Simulation summary

bare (10$\bar{1}$0) face of GaN, W atom (in C6O5W; bonded to 6 C, and to Ga of the surface) of reacted W(CO)6 (split into C6O5W (on Ga and N) and O (on Ga)), at a coverage of 1.01/nm² / r2SCAN+rVV10 (remark: other products may be lower) / shortest bond length W-C: 1.95 Å / longest bond length W-C: 2.24 Å / bond length W-Ga (to the surface): 2.90 Å / height above the adsorbate-free surface's top heavy atom: 2.8 Å